RPBE ΔSCF on r²SCAN+rVV10 geometries run on bare TiN (100) substrate, Sn atom (bonded to 4 N) of intact adsorbed Sn(NMe2)4, adsorption density 0.86 nm⁻² (remark: not checked against measurements; at best metastable, as a reacted form is lower) finished: core-level Sn 3d5/2 binding-energy shift (relative to Sn bonded to 4 N in gaseous Sn(NMe2)4, after adding the adsorbate-free surface's work function) = -1.94 eV